First-principles data

1. CuGe4La2Rh3 [P-4m2, No. 115]: DFT-r2SCAN average volume per atom 19 Å³ per atom
2. Ba4Bi2Cd2O12 [Pm, No. 6]: r²SCAN+rVV10 average volume per atom 16 Å³ per atom
3. Mg2Al3Si5 [Pm]: DFT-r2SCAN average volume per atom 19 Å³ per atom
4. O3TiV2 [P-3m1, No. 164]: DFT-r2SCAN average volume per atom 10 Å³ per atom
5. Fe3Ni2Pt6Sn2 [I-43m, No. 217]: DFT-r2SCAN average volume per atom 15 Å³ per atom
6. HfOZr [Cmmm, No. 65]: r²SCANh average volume per atom 16 Å³ per atom
7. Bi2Sn [P-3m1, No. 164]: r²SCAN+rVV10 average volume per atom 32 Å³ per atom
8. Pt2Te2Zn [R-3m, No. 166]: r²SCAN+D4 average volume per atom 21 Å³ per atom
9. BiFO2 [P4/mmm, No. 123]: DFT-r2SCAN average volume per atom 18 Å³ per atom
10. Al2Mn3Si4 [C2, No. 5]: DFT-r2SCAN average volume per atom 12 Å³ per atom
11. AlF4NO [P2_1, No. 4]: HSE06+D3 average volume per atom 11 Å³ per atom
12. Co4Fe2HfMn [I4/mmm, No. 139]: DFT-r2SCAN average volume per atom 13 Å³ per atom
13. Al5Pb2Te2 [P4/m, No. 83]: r²SCAN+rVV10 average volume per atom 25 Å³ per atom
14. CoKNa2O8V2 [P-3m1, No. 164]: r²SCAN+rVV10 average volume per atom 12 Å³ per atom
15. Ba3S3SbScTe [P-3, No. 147]: r²SCAN+rVV10 average volume per atom 30 Å³ per atom
16. Cs5NiO2(O2)2 [P1]: r²SCAN+U average volume per atom 25 Å³ per atom